{"compound": "UCuTl₂Br₈", "space_group": "P2/m, no. 10", "method": "r2SCAN+U", "ΔH_f [eV/atom]": -1.05}
{"compound": "Sn₂NiBa", "space_group": "Cmmm, no. 65", "method": "r2SCAN", "ΔH_f [eV/atom]": -0.49}
{"compound": "CoCu₂AgF₈", "space_group": "C2, no. 5", "method": "r2SCAN+U+rVV10", "ΔH_f [eV/atom]": -1.78}
{"compound": "AlIn₄Ag₃La₂", "space_group": "P4̄m2, no. 115", "method": "r2SCAN", "ΔH_f [eV/atom]": -0.43}
{"compound": "VTa", "space_group": "Cmcm, no. 63", "method": "r2SCAN", "ΔH_f [eV/atom]": -0.07}
{"compound": "Y3Cu2Al4", "space_group": "C2/m", "method": "r2SCAN", "ΔH_f [eV/atom]": -0.48}
{"compound": "Y2PTe", "space_group": "P63/mmc", "method": "r2SCAN+rVV10", "ΔH_f [eV/atom]": -1.84}
{"compound": "AlGa₈Zn₅", "space_group": "I4̄, no. 82", "method": "r2SCAN", "ΔH_f [eV/atom]": 0.09}